Simulation summary

When nickel at the carbon position (Ni(C)) in ZrC (space group #225) is calculated with PBEsol on r²SCAN geometries (remark: not checked against measurements), the solution energy of Ni relative to bulk Ni and diamond is 2.92 eV.

When calcium at the aluminum position next to interstitial copper (Ca(Al)–Cu(i)) in α-Al2O3 (charge +1, spin 1/2, about C1 symmetry, nucleus: Ca with 6 O at 2.06 to 2.31 Å, part of the defect, 3.86 Å from the atom with the most spin) is calculated with DD-PBE0 on HSE06 geometries (remark: the isotropic part lacks core polarization), the A_iso(⁴³Ca) is -0.82 MHz and the anisotropic ⁴³Ca hyperfine constant b (A∥ = a + 2b) is -0.30 MHz.

We ran PBEsol on r²SCAN geometries on Nb migration by the vacancy mechanism in MoN (space group Pnma) (on Mo's site, paired with a vacancy of Mo, axes b < c < a, rich limits set by the pure elements or spontaneous vacancies, ignoring other compounds) (remark: the same calculation in r2SCAN missed its lab check; the perfect host can distort, which makes this less sure; diffusion in real samples may be far faster) and found that its activation energy of diffusion with equilibrium vacancies, Mo-rich is 4.18 eV and its activation energy of diffusion with equilibrium vacancies, N-rich is 3.11 eV.

When the gas-phase dissociative ionization e⁻ + Ru(NMe2)2 → Ru(NMe2) + NMe2⁺ (rearranged) + 2 e⁻ is calculated with PBE0-D3(BJ)//ωB97X-D3(BJ) (remark: not checked against measurements), the minimum energy thermochemically required for the reaction at 0 K is 8.70 eV.

When an In atom (bonded to 6 O; to 5 O without the defect; 2.74 Å from the defect) at interstitial H (charge +1; as a hydroxyl; nearest metals In at 2.5 Å, Ga at 2.7 Å, In at 2.7 Å, In at 2.8 Å and Ga at 2.9 Å) in a-In-Ga-O (cation ratio In:Ga = 1:1) is calculated with LAK on r²SCAN geometries (remark: such values missed their lab check, which had only other elements; a learned potential made the glass), the ¹¹⁵In nuclear quadrupole coupling constant (C_Q) is -372 MHz.

When a V_O–H pair near the amorphous Al2O3/β-Ga2O3(-201) heterointerface (depth in a-Al2O3 = 3.1 Å, relative to interface 1) is calculated with TASK (remark: one site in one model; one charge is only metastable; the passivant doesn't stay bonded at the defect; includes a wider rearrangement of the stack; its depth differs with its charge; the same calculation in HSE06 missed its lab check), the ε(+3/+2) − E_VBM(β-Ga2O3) is 5.14 eV.

When interstitial O near the interface of amorphous HfO2 on amorphous InGaZn4O7 (5.1 Å into the amorphous InGaZn4O7 from interface 2, bonded to 2 Ga + 2 Zn at charge 0, bonded to 2 Ga + 2 Zn at charge -2) is calculated with HISS (remark: one site in one model; a metastable level in HSE06; the defect moves or rebonds away from this site; the same calculation in HSE06 missed its lab check), the (-1/-2) charge transition level above the a-InGaZn4O7 VBM is 1.89 eV.

We ran r²SCAN+rVV10 on the band of the Si-O stretch of OH bonded to Si (the lower in wavenumber of 2 such; 11 modes per cell) on fully OH-covered Si-face 4H-SiC(0001) surface (one OH on each surface Si) (1.0 nm² per periodic cell) (remark: an idealized termination) and found that its average bond length for the stretching mode is 1.654 Å and its Cartesian interatomic force constant along the bond is 23.5 eV/Å².

We ran r²SCAN+rVV10 on wurtzite Al0.67Sc0.33N(0001) sandwiched between short-circuited Ru(0001) electrodes (8 cation planes thick, ordered alloy with zigzag chains of the rarer cation, hcp Ru strained to fit the film, abrupt single-domain model, with 1 N added for each outermost cation at its top interface, polarized away from the top interface, at the interface that the polarization points toward) (remark: not checked against measurements) and found that its out-of-plane separation Δz between the film's outermost cations and the electrode's terminating plane is 2.52 Å, its Δz_buckling (first electrode layer) is 0.26 Å, its areal Bader charge density of the nearer half of the electrode is -4.07 e/nm², its average Bader charge of the film's outermost N atoms is -2.19 e and its largest outward offset of the film's N from its terminal cation layer is -0.37 Å.

When an O atom (bonded to 2 Ga and 1 Zn; 2.87 Å from the defect) at interstitial H (charge +1; as a hydroxyl; nearest metals Ga at 2.4 Å, Ga at 2.5 Å, Zn at 2.5 Å, Ga at 2.6 Å and Ga at 3.4 Å) in a-Ga-Zn-O (cation ratio Ga:Zn = 2:1) is calculated with HSE06 on r²SCAN geometries (remark: such values missed their lab check; a learned potential made the glass; includes a lasting rearrangement of the glass), the oxygen-17 quadrupolar coupling C_Q is 5.90 MHz.

We ran r²SCAN+rVV10 on the reaction NH3(g) + H* → NH2* + H2(g) (exchange with a surface group; the molecule's H atom bonds to the surface group's H atom, and the rest of the molecule stays on the surface) at a surface In atom on otherwise clean InN(11-20) (1.40 nm² cell) and found that its change in the pre-reaction adsorption energy on including ZPE is 0.12 eV and its ZPE correction to the reaction energy, separated reactants → separated products is -0.15 eV.

When NH3* on cod-precovered Ru(0001) (1.3 cod/nm²) (1.59 nm² cell, cod: 1,5-cyclooctadiene) is calculated with rev-vdW-DF2 (remark: this method missed its lab check on clean surfaces; the clean surface's cell may differ in width), the change in adsorption energy relative to the clean surface (positive = weaker binding) is 0.22 eV.

We ran HSE06 on tungsten at the aluminum position (W(Al)) in ordered In0.25Al0.75P (space group #215) (chemically ordered alloy, elemental reservoirs (Δμ_i = 0 for all species)) (remark: a hybrid suits this metal reservoir poorly; not checked against measurements) and found that its formation energy (E_F = E_g/2) is 3.60 eV, its most stable charge state with the Fermi level at midgap is 1 e, its formation energy in the +2 charge state with the Fermi level at the valence band maximum is 2.19 eV, its formation energy in the +1 charge state with the Fermi level at the valence band maximum is 2.40 eV, its formation energy in the 0 charge state with the Fermi level at the valence band maximum is 3.83 eV and its formation energy in the -1 charge state with the Fermi level at the valence band maximum is 5.94 eV.

When the band of the Si-O stretch of OH bonded to Hf and Si (one mode per cell) at the reacting site after the step Hf-O-H* + SiH3(NiPr2) → Hf-O-SiH3* + HNiPr2 (earlier: HfCl4 binds at O-H and loses Cl as HCl, then H2O replaces the grafted group's Cl with OH, releasing HCl (three times)) on hydroxylated (101) face of α-cristobalite SiO2 with 4.9 OH nm⁻² present as single silanols (1.6 nm² per periodic cell) is calculated with PBEsol (remark: such values missed their lab check in r2SCAN+rVV10; the product may have lower forms), the harmonic frequency is 823 1/cm.

We ran r2SCAN on heavily magnesium-doped 4H-SiC (P6_3mc) with 1.56% silicon-site substitution (7.6×10²⁰ cm⁻³) (periodic neutral impurity centers of 3m symmetry, pseudo-cubic site with a first shell of 4 C, pristine r2SCAN lattice vectors, non-SOC calculation) (remark: not checked against measurements; another form is close in energy, and other methods may prefer it; one dopant per cell can't show mixed charge states) and found that its free-carrier-to-dopant ratio n_free/N_dop (carriers in host bands) is 0.00.

When the mean spectrum of 8 random O atoms in amorphous In-Ga oxide (In:Ga = 1:5) (defect-free, quenched sample 2, 1 eV broadening, energy scale calibrated to ZnO's measured peak) is calculated with r²SCAN with half a core hole (remark: such values missed their lab check; a learned potential made the glass), the O K-edge onset energy (σ = 0.25 Mb) is 532.59 eV, the centre of gravity of the oxygen K-edge X-ray absorption spectrum over 528–548 eV is 539.25 eV, the energy position of peak 1 of 2 in the O K-edge X-ray absorption near-edge structure is 534.9 eV and the E_peak (O K-edge XAS, 2nd of 2 peaks) is 539.0 eV.

We ran optB88-vdW//rev-vdW-DF2 on the reaction H2* → 2 H* on Al-terminated RuAl(100) precovered with 5.6 I per nm² (slab cell with a surface area of 1.07 nm²) (remark: not checked against measurements; a stray imaginary mode, so a lower structure may lie near) and found that its ΔE_rxn (species adsorbed separately) is -0.21 eV.

We ran r²SCAN+rVV10 on the polar Pca2₁ phase of HfO2 with 6.25 cat.% Ba and 6.25 cat.% W (zero stress, single Hf28Ba2W2O64 SQS, homogeneous polarization switching via Pbcm, O ions crossing the cation planes) and found that its mean anion displacement relative to the cations is 0.773 Å and its path-averaged dynamical charge of the anion is -2.03 e.

When the reaction Si-O + HCl → Si-Cl + H-O of one molecule with one Si-O bond in borosilicate glass (Si30B8O72 model, Si:B = 15:4) (one representative site, d(Si–O) = 1.62 Å, ∠Si–O–Si = 151°, attacked Si bound to 4 O, leaving O to 2 Si) is calculated with PBE0-D3(BJ) on r²SCAN+rVV10 geometries (remark: not checked against measurements; the glass is a bond-switching model), the pre-reactive complex energy relative to the separated reactants (free molecule and empty glass) is -0.46 eV.

We ran r²SCAN with HSE06 band edges on interstitial iron (Fe(i)) in sellaite (MgF2) (remark: a lower state may be missing; less sure for a partly filled d or f shell; an unsure finite-size correction; the host's gap may be too narrow) and found that its (3+/2+) CTL above the VBM is 2.62 eV, its (3+/2+) CTL below the CBM is 6.85 eV, its (2+/+) CTL above the VBM is 5.79 eV and its (2+/+) CTL below the CBM is 3.68 eV.

When the recoil ejection of Cl from the surface of clean MgO(100) after replacing O with 2 Cl at 0.7 nm⁻² (outward normal impulse on an outermost chlorine atom bound to the surface via 2 magnesium neighbors, 1.41 nm² simulation cell at 0 K) is calculated with r2SCAN (remark: not checked against measurements), the rigid dissociation energy for loss of neutral Cl (no atoms relaxed) is 5.38 eV.

We ran r²SCAN+rVV10 on amorphous HfO2 with 6.7 OH per nm², after adsorbing 1.7 HCl per nm² (1.20 nm² cell) (remark: a rebuilt layer, which a real surface needn't reach; from a provisional projection; one patch of a glass that a learned potential made) and found that its mean ICOHP in the starting surface of the hafnium–oxygen back bonds that remain intact, surface Hf subsequently bonded to 1 added Cl is -4.81 eV and its bond-averaged ICOHP for intact back bonds from surface Hf with 1 added Cl to neighboring O, after modification is -4.54 eV.

We ran optB88-vdW//rev-vdW-DF2 on SiCl2I2(ads) → SiCl2I(ads) + I(ads) on NiSi(010) (Ni/Si termination, b < a < c) (remark: not checked against measurements) and found that its ΔE_rxn (species adsorbed separately) is -1.45 eV.

We ran ωB97X-D3(BJ) on the gas-phase OA reaction Ru(cod)(CO)2 + Si2H6 ⟶ Ru(SiH3)2(cod)(CO)2 (cod: 1,5-cyclooctadiene) and found that its q(Ru) (Hirshfeld, reactant 1) is 0.24 e, its interatomic distance of the second reactant's Si–Si bond involved in the reaction is 2.33 Å, its Mayer bond order of the reactive silicon–silicon bond in reactant 2 is 0.95 and its Hirshfeld charge of the reacting Si atom in the second reactant is 0.2 e.

We ran r²SCAN on r²SCAN+rVV10 geometries on a Cl atom (bonded to 3 F, and to N of the surface) of intact adsorbed ClF3 on silicon (100) surface (2×1) whose dimers each carry one hydrogen atom and one NH2 group, with all the groups on the same side of the row (surface coverage 0.85 nm⁻²) (remark: at best metastable, as a reacted form is lower; less sure, as electrons probably drifted into a level that the hole pulls down) and found that its Cl Bader charge (core-hole state, incl. hole charge) is 0.99 e and its adsorbate Bader electron gain in the core-hole state (overstates charge transfer) is 0.67.

When B_Si at the coincidence-site-lattice interface between Si-terminated NiSi2(111) and N-terminated TiN(111) (one impurity atom per 0.88 nm², near-coincidence match of 7:12 surface cells, in-plane rotation 10.9°, misfit accommodated by straining TiN -2.8% and -2.8%) is calculated with PBEsol (remark: not checked against measurements; an idealized interface, with no sites tried inside the TiN; the solute relaxes over 1 Å off that site), the solute segregation energy to the energetically preferred site from a substitutional site in bulk NiSi2 (negative if bound) is -0.69 eV.

When the reaction Pt(acac)2(g) + 3/4 CH3CH2OH(g) → Pt(s) + 7/4 Hacac(g) + 3/4 CH3CHO(g) + 3/8 C2H4(g) + 1/2 CO(g) (Hacac: acetylacetone (enol), acac: acetylacetonate) is calculated with CCSD(T) with measured sublimation enthalpies, the ΔH_r at 298 K is -0.53 eV.

When gaseous ReOCl3 (name: trichlorooxorhenium) is calculated with binary-encounter-Bethe (BEB) theory on G0W0 levels//ωB97X-D3(BJ) (remark: not checked against measurements), the peak electron-impact total ionization cross section (TICS) is 16.2 Å² and the peak position of the electron-impact ionization cross section is 74 eV.

When boron at the aluminum position next to zirconium at the aluminum position (B(Al)–Zr(Al)) in 2H-AlN (charge -1, spin 1, about Cs symmetry, nucleus: Al with 4 N at 1.87 to 1.90 Å, 5.39 Å from the atom with the most spin, mean of 2 alike) is calculated with PBEsol on HSE06 geometries (remark: sensitive to the k-mesh), the ²⁷Al nuclear quadrupole coupling constant (NQCC) is 1.98 MHz and the Voronoi spin population of the atom is 0.010 electrons.

When the aqueous reaction of water with the SiGe model cluster Si(GeH3)(OH)2-GeH3 that breaks the Si–Ge bond (in neat water with 4 additional explicit waters, associative route) is calculated with LC-ωPBE-D3(BJ)/SMD//B3LYP-D4 (remark: this method missed its lab check; ωB97M-V's barriers for Ge and SiGe are far above those from measured etch rates), the effective activation Gibbs energy at 25 °C (maximum rise above the lowest preceding minimum, reactants included) is 85.5 kJ/mol and the log10 of the Eyring rate constant per bond (s⁻¹) in pure water at 25 °C is -2.2.

We ran HSE06 on an As vacancy with added F near the interface of Al2O3 on GaAs(001) terminated by Ga (1.7 Å from interface 1 into the GaAs, whose upper (001) face is cation-terminated and abuts Al2O3) (remark: one site in one model; the defect moves or rebonds away from this site; includes a wider rearrangement of the stack; a lower state of another sort isn't counted; not checked against measurements) and found that its E_bind of F (isolated-atom reference, positive = stable against loss of the atom), same charge +1 with and without the atom is 4.09 eV and its F binding energy E_b (free-atom reference, E_F at the GaAs VBM, positive = bound) is 4.82 eV.

We ran HSE06 on C on O's site next to Nb on Zr's site in monoclinic ZrO2 (space group P21/c) (in its lowest form at each charge) (remark: not checked against measurements) and found that its formation energy relative to the unstrained crystal at -1.5% hydrostatic volume strain, charge -1, Fermi energy at the valence band edge is 33 meV, its formation energy relative to the unstrained crystal at +1.5% hydrostatic volume strain, charge -1, Fermi energy at the valence band edge is -8 meV, its change in defect formation energy at -2% biaxial strain in the (001) plane for charge state -1, with the Fermi level at the VBM is 97 meV, its change in defect formation energy at +2% biaxial strain in the (001) plane for charge state -1, with the Fermi level at the VBM is -34 meV, its strain-induced shift in formation energy for charge state q = -1 with E_F at the valence band maximum, uniaxial stress along [100], ε = -1% is 41 meV and its strain-induced shift in formation energy for charge state q = -1 with E_F at the valence band maximum, uniaxial stress along [100], ε = +1% is -35 meV.